breakdown of CC(O)CO already adsorbed on molybdenum (111) into CCO* and CO*
functional: harmonic transition-state theory on rev-vdW-DF2
remark: this method missed its lab check on barriers
decadic logarithm of the forward rate coefficient in s⁻¹ at 200 °C: 7.4
decadic logarithm of the forward rate coefficient in s⁻¹ at 300 °C: 8.5
decadic logarithm of the forward rate coefficient in s⁻¹ at 400 °C: 9.2
log10 of the reverse rate constant in s⁻¹ at 300 °C, per site at unit coverages: 0.9

gaseous TiCpF3, name: (cyclopentadienyl)trifluorotitanium
functional: binary-encounter-Bethe (BEB) theory on Hartree-Fock orbitals with an ωB97M-V threshold
remark: not checked against measurements; Hartree-Fock's electronic state may differ from DFT's
total electron ionization (EI) cross-section maximum: 14.9 Å²
electron energy at the peak of the ionisation cross section: 94 eV

amorphous mixed oxide of indium, gallium and zinc in the atomic proportions 3:1:2, nearest metal to an H on metal at interstitial H (charge -1)
functional: HSE06 on r²SCAN geometries
remark: such values missed their lab check; a learned potential made the glass; some sites aren't minima in HSE06; some sites include a lasting rearrangement of the glass; most sites probably have a lower form
average absolute value of e²qQ/h (C_Q) for ⁷¹Ga at 4 such sites occupied by gallium: 19.5 MHz
absolute ⁷¹Ga C_Q (lowest of 4 sites where that metal is Ga): 8.0 MHz
maximum magnitude of C_Q(⁷¹Ga) over 4 such Ga sites: 28.7 MHz
1σ site-to-site scatter of the unsigned ⁷¹Ga quadrupole coupling C_Q (e²qQ/h) for 4 sites where the atom in question is Ga: 8.6 MHz

SiH4 adsorbate on non-crystalline SiO2 with an areal density of 4.1 Si-CH3 groups per nm², molecularly adsorbed at 0.69 per nm²
functional: HSE06-D3//r²SCAN+rVV10
remark: not checked against measurements; one small patch, and a learned potential made the glass
adsorption energy E_ads (negative = exothermic): -0.40 eV

clean W(110) surface, reaction SiH3(NSi2H6) → SiH2(NSi2H6)* + H* at a full inhibitor layer of aniline (bound by aniline → C6H6N* + ½ H2; 2.0 per nm²), 1.48 nm² supercell, gas pressure 10 Pa
functional: transition-state theory on rev-vdW-DF2//r²SCAN+rVV10
remark: not checked against measurements; from a constrained structure, not a true saddle; other bonds change too; with estimated vibrations
log10 of the reverse rate constant in s⁻¹ at 250 °C: 11.4

NH3 adsorbed on Si(100)-(2×1), with one F on each dimer atom, coverage 0.85 per nm², intact
functional: HSE06-D3//r²SCAN+rVV10
remark: not checked against measurements
adsorption energy E_ads (negative = exothermic): -0.53 eV

gas-phase reaction Zr(NMe2)3(OMe) → ZrH(NMe2)3 + HCHO
functional: CCSD(T)//PBE0-D3(BJ)
remark: not checked against measurements
reaction enthalpy change, ΔH_rxn (298 K): 248.3 kJ mol⁻¹

Pca2_1 HfO2:(Gd,Ti) with 6.25% Gd and 3.12% Ti on the cation sublattice and 1.56% charge-compensating V_O on the O sublattice, zero external stress, single Hf29Gd2TiO63 SQS cell, concerted ferroelectric switching by O migration across the cation layers via Pbcm
functional: r²SCAN+rVV10
remark: not checked against measurements
energy barrier for polarization reversal: 152.9 meV per formula unit
E_reversed − E_initial (dopants fixed in place): 8.4 meV per formula unit
spontaneous polarization Ps (half the switched charge along c): 68.0 μC/cm²

amorphous InGaO_x (In/Ga = 1/1), Ga atom (bonded to 4 O; 3.54 Å from the defect) at an O vacancy holding one H (charge +1; as H on metal; the missing O was bonded to 3 In; nearest metals In at 2.0 Å, In at 2.2 Å, In at 2.5 Å, Ga at 3.4 Å and In at 3.4 Å)
functional: DFT (r2SCAN)
remark: such values missed their lab check; a learned potential made the glass
⁷¹Ga quadrupole coupling C_Q (eQV_zz/h): 27.1 MHz
asymmetry parameter of the nuclear quadrupole interaction: 0.73

gas-phase reaction Hf(CH3O)(MeCp)2(CH3) + Si(NH2)4 → Hf(NHSi(NH2)3)(CH3O)(MeCp)(CH3) + MeCpH, second reactant: a molecular model of an amino group; surface modeled: silicon nitride; MeCpH: 1-methylcyclopentadiene
functional: ωB97M-V//ωB97X-D3(BJ)
remark: not checked against measurements; the new group bends back onto the metal, which a surface may not allow
enthalpy change from reactants to products at 298 K: 35.4 kJ mol⁻¹
free enthalpy of reaction ΔrG at 100 °C and 1 bar: 29.3 kJ mol⁻¹
free enthalpy of reaction ΔrG at 200 °C and 1 bar: 28.3 kJ mol⁻¹
free enthalpy of reaction ΔrG at 300 °C and 1 bar: 27.5 kJ mol⁻¹
free enthalpy of reaction ΔrG at 400 °C and 1 bar: 26.9 kJ mol⁻¹

hydroxylated wurtzite ZnO(0001), with 5.6 bridging OH per nm², C atom (bonded to 3 H and C) of intact adsorbed acetic acid, coverage 0.92 per nm²
functional: PBEsol ΔSCF on r²SCAN+rVV10 geometries
remark: the slab has an unscreened polarization field; the slab's own field lowers the top's lines by roughly 0.2 eV against the substrate's; at best metastable, as a reacted form is lower; a bond of the surface opens
C 1s binding energy (referenced to the vacuum level of the adsorbate-free surface, calibrated to one measured line): 288.09 eV

gas-phase negative ion formation via e⁻ + PtOCl → PtCl + O⁻
functional: ωB97M-V//ωB97X-D3(BJ)
remark: not checked against measurements; unsure, as CCSD(T) disagrees; a ground state's spin is unsure; spin-contaminated
0 K thermochemical limit for the reaction: 2.13 eV

aqueous-phase scission of the Si-C linkage by HF in the Si(OSiH3)3-CH3 cluster representing a low-κ SiCOH dielectric, 3 additional explicit H₂O, etchant at 1 mol L⁻¹, alternative pathway (associative) rather than the lowest found
functional: DLPNO-CCSD(T)/CBS//B3LYP-D4 plus ωB97M-V/SMD solvation
remark: this method missed its lab check
free energy of activation ΔG_act (25 °C, max. rise from reactants or any prior minimum): 191.4 kJ mol⁻¹

bare amorphous HfO2 surface, reaction Hf(NEtMe)4 → Hf(NEtMe)3* + NEtMe* (Hf(NEtMe)4 = tetrakis(ethylmethylamido)hafnium), simulation cell cross-section 1.19 nm²
functional: rev-vdW-DF2//r²SCAN+rVV10
remark: r2SCAN+rVV10 missed its lab check on barriers; crowded by its periodic images; one patch of a glass that a learned potential made
transition-state energy relative to the separated reactants: -2.73 eV

the reaction cyclo[C(CH2CH3)(SiI3)CHCHCHCH]* → (EtCp)* + SiI3* on Ni/Si-terminated NiSi(111)
functional: harmonic transition-state theory on rev-vdW-DF2
remark: this method missed its lab check on barriers; the saddle is mainly another motion than the bond's breaking; further bonds break past the saddle
decadic logarithm of the forward rate coefficient in s⁻¹ at 200 °C: 5.6
decadic logarithm of the forward rate coefficient in s⁻¹ at 300 °C: 7.1
decadic logarithm of the forward rate coefficient in s⁻¹ at 400 °C: 8.1
log10 of the reverse rate constant in s⁻¹ at 300 °C, per site at unit coverages: -9.0
base-10 logarithm of the reactive sticking coefficient at 300 °C: 0.0

cobalt adatom on a free-standing trigonal-prismatic (2H) MoTe2 monolayer
functional: hybrid DFT (HSE06)
remark: the same atoms are lower as another defect; a hybrid suits the metal reservoir poorly; not checked against measurements
formation enthalpy of the neutral defect relative to hcp Co: 2.19 eV

free-standing (010) slab of polar orthorhombic (Pca21) ZrO2 with 4 cation layers, polar c axis, coverage of 2 H2O per 27 Å² on each face
functional: r²SCAN+rVV10
remark: not checked against measurements; it may have no barrier to the lower form; only metastable
cation layer 1 effective coordination number (layers numbered from the surface, mean of top and bottom): 6.7
cation layer 2 effective coordination number (layers numbered from the surface, mean of top and bottom): 6.8

the reaction SiCl2F2* → SiCl2F* + F* on Si-terminated PtSi(011) (axes b < a < c)
functional: harmonic transition-state theory on RPBE//rev-vdW-DF2
remark: the reactant is unbound in this method, so this means little
decadic logarithm of the forward rate coefficient in s⁻¹ at 200 °C: 1.7
decadic logarithm of the forward rate coefficient in s⁻¹ at 300 °C: 3.6
decadic logarithm of the forward rate coefficient in s⁻¹ at 400 °C: 4.9

amorphous mixed oxide of indium, gallium and zinc in the atomic proportions 1:2:1, H atom (of a hydroxyl; nearest O at 0.984 and 1.70 Å; its O has Ga at 2.05 Å (which has 5 O), Ga at 2.20 Å (4 O), In at 2.40 Å (7 O)) at interstitial H (charge -1; as a hydroxyl; nearest metals Ga at 2.5 Å, Ga at 2.6 Å, Ga at 2.6 Å, Ga at 2.6 Å and In at 2.6 Å)
functional: LAK on r²SCAN geometries
remark: such values missed their lab check, which had only other elements; a learned potential made the glass; metals trap two of the electrons, and in HSE06 such forms are almost never as stable as charge +1
²H C_Q: 0.223 MHz
asymmetry parameter of the nuclear quadrupole interaction: 0.04

Ga2O3 (amorphous), O atom (bonded to 3 Ga; 3.30 Å from the defect) at an O vacancy holding one H (charge -1; as H on metal; the missing O was bonded to 3 Ga; nearest metals Ga at 1.3 Å, Ga at 1.8 Å, Ga at 2.5 Å, Ga at 3.0 Å and Ga at 3.1 Å)
functional: HSE06 on r²SCAN geometries
remark: such values missed their lab check; a learned potential made the glass; metals trap two of the electrons, and in HSE06 such forms are almost never as stable as charge +1
¹⁷O C_Q: 5.36 MHz

aqueous conversion of [Ru(HO2)2(OH)2(H2O)2] (octahedral, triplet, ligand bound by 2 O, protonated at O ×2) to [Ru(HO2)(O2)(OH)(H2O)2] (trigonal bipyramidal, singlet, ligand bound by 2 O, protonated at O), balanced by liquid water; ligand, in any protonation state: peroxide
functional: ωB97M-V/SMD//B3LYP-D4 with no outer waters
remark: not checked against measurements
standard Gibbs energy change at 25 °C: 19.5 kJ mol⁻¹

cubic Rh (rhodium metal) (space group Fm-3m, no. 225), interstitial F at the 1/2⟨110⟩ 60° dislocation, dislocation with b = 1/2⟨110⟩ lying along ⟨110⟩ in the (111) slip plane, defect–image distance 8.0 Å along the line
functional: DFT (PBEsol)
bulk value of the shortest F bond length: 1.97 Å
net charge on the fluorine atom from Löwdin population analysis, in the bulk: -0.39 e

N_O in a-InGaZnO4 (cooling rate 270 K/ps), O site originally coordinated by Ga (1.88 Å), two In (2.08 and 2.36 Å) and Zn (2.28 Å)
functional: HISS
remark: a learned potential made the glass; not checked against measurements, and a related check on crystals missed; a single hole may be bound too weakly; one site in one model; includes a lasting rearrangement of the glass
U_eff: 0.44 eV

P21/c ZrO2 co-doped with 12.5% La and 6.25% Ce on the cation sublattice, charge-compensated by vacancies on 3.12% of O sites, stress-free, Zr26La4Ce2O62 SQS supercell, one configuration
functional: DFT (PBEsol)
remark: not checked against measurements; the polar phase is strongly distorted
E − E_Pca2_1: 27.7 meV per formula unit